DFT results

SrTiTeO6 (P312) by r²SCAN => electron mass (in the ab plane) 0.70 m_e, electron mass (along c) 3.5 m_e
Li2CdNiF6 (R3) by r2SCAN+U => electron mass (in the ab plane) 0.59 m_e, electron mass (along c) 0.57 m_e
MgH2P2O7 (C2/c) by r²SCAN => electron mass (along b) 0.49 m_e, electron mass (at 22° from the normal to the bc plane) 0.50 m_e, electron mass (at 11° from [10−1]) 0.52 m_e
HfTaO3N (P21) by r²SCAN => electron mass (at 8° from [101]) 1.1 m_e, electron mass (along b) 2.1 m_e, electron mass (at 5° from [10−1]) 2.4 m_e
Li7Ni5O12 (C2) by r2SCAN+U => electron mass (at 3° from c) 9.4 m_e, electron mass (along b) 13 m_e, electron mass (at 3° from the normal to the bc plane) 18 m_e
yttrium oxyfluoride (YOF) (Pbca) by r²SCAN => electron mass (along c) 2.0 m_e, electron mass (along b) 2.1 m_e, electron mass (along a) 2.4 m_e
BaSn2S3 (C2/c) by r2SCAN+rVV10 => electron mass (at 9° from [10−1]) 0.27 m_e, electron mass (along b) 0.36 m_e, electron mass (at 16° from [101]) 0.50 m_e
TbCuW2O8 (P-1) by r²SCAN => electron mass (at 9° from the normal to the bc plane) 2.2 m_e, electron mass (at 12° from [01−1]) 4.8 m_e, electron mass (at 8° from [011]) 8.5 m_e
Au2Am(SO4)4 (C2/m) by r²SCAN => electron mass (along b) 9.3 m_e, electron mass (along [101]) 10 m_e
SrGeSe2 (C2/c) by r2SCAN+rVV10 => electron mass (at 7° from a) 0.25 m_e, electron mass (along b) 0.28 m_e, electron mass (at 7° from the normal to the ab plane) 3.0 m_e
Fr2PoO3 (P-3) by r2SCAN+rVV10 => electron mass (in the ab plane) 0.92 m_e, electron mass (along c) 1.6 m_e
Na2AgUCl8 (P2/m) by r2SCAN+U => electron mass (normal to the ab plane) 39 m_e
RbLiSbCl6 (P312) by r2SCAN+rVV10 => electron mass (in the ab plane) 4.7 m_e, electron mass (along c) 36 m_e
ZrV3O9 (Cc) by r2SCAN+U => electron mass (at 2° from c) 1.1 m_e, electron mass (at 2° from the normal to the bc plane) 1.3 m_e, electron mass (along b) 1.6 m_e
silica (SiO2) (P2/c) by r²SCAN => electron mass (at 10° from a) 0.60 m_e, electron mass (at 10° from the normal to the ab plane) 0.62 m_e, electron mass (along b) 0.72 m_e [experimental value: SiO2 (amorphous): electron mass 0.5 m_e (film, tunnelling effective mass, thermally grown thin oxide, Fowler-Nordheim tunnelling)]
NaNd(SO4)2 (P-1) by r²SCAN => electron mass (at 25° from a) 1.8 m_e, electron mass (at 20° from [101]) 2.2 m_e, electron mass (at 21° from the normal to the ac plane) 3.8 m_e
cerium niobate (CeNbO4) (C2/c) by r2SCAN+U => electron mass (at 9° from [10−1]) 1.3 m_e, electron mass (at 16° from [101]) 2.9 m_e, electron mass (along b) 3.2 m_e
RaPuO4(OH)·H2O (P-1) by r²SCAN => electron mass (at 18° from b) 13 m_e, electron mass (at 20° from the normal to the ab plane) 38 m_e
TlCaErBr6 (P-31c) by r2SCAN+rVV10 => electron mass (in the ab plane) 1.4 m_e, electron mass (along c) 0.96 m_e
C15H21BrO2 (P2_1) by r2SCAN+rVV10 => electron mass (along a) 1.4 m_e, electron mass (along b) 21 m_e
YSc(AsO4)2 (I-4m2) by r²SCAN => electron mass (in the ab plane) 0.59 m_e, electron mass (along c) 0.65 m_e
Li2FeV(PO4)2F2 (P-1) by r2SCAN+U => electron mass (at 7° from c) 21 m_e
CrVW2O8 (Cmmm) by r2SCAN+U => electron mass (along a) 1.1 m_e, electron mass (along b) 1.2 m_e, electron mass (along c) 2.4 m_e
CsMgVCl6 (C2) by r2SCAN+U+rVV10 => electron mass (at 4° from the normal to the bc plane) 6.4 m_e, electron mass (along b) 9.6 m_e
RbVI3 (P63cm) by r2SCAN+U+rVV10 => electron mass (in the ab plane) 36 m_e, electron mass (along c) 8.1 m_e
RbUI2Br8 (P-1) by r2SCAN+rVV10 => electron mass (at 16° from [01−1]) 1.2 m_e, electron mass (at 26° from the normal to the bc plane) 7.7 m_e
Cr2Am(P2O7)2 (P-1) by r2SCAN+U => electron mass (at 15° from [110]) 6.6 m_e, electron mass (at 15° from [1−10]) 8.2 m_e
ordered Cs0.8Rb0.2Br (Immm) by r2SCAN+rVV10 => electron mass (along a) 0.38 m_e, electron mass (along b) 0.39 m_e, electron mass (along c) 0.39 m_e
C7H6N2S (P2_1/m) by r2SCAN+rVV10 => electron mass (at 28° from [10−1]) 5.2 m_e, electron mass (along b) 9.2 m_e, electron mass (along [101]) 14 m_e
PdSeO4 (C2/c) by r²SCAN => electron mass (at 16° from c) 2.8 m_e, electron mass (at 16° from the normal to the bc plane) 5.2 m_e, electron mass (along b) 6.0 m_e
Tl2HgPuSe4 (P2/m) by r2SCAN+rVV10 => electron mass (at 7° from c) 3.9 m_e, electron mass (at 7° from the normal to the bc plane) 17 m_e, electron mass (along b) 24 m_e
AgZnF5 (P-1) by r²SCAN => electron mass (at 14° from b) 0.91 m_e, electron mass (at 10° from a) 3.1 m_e, electron mass (at 10° from the normal to the ab plane) 17 m_e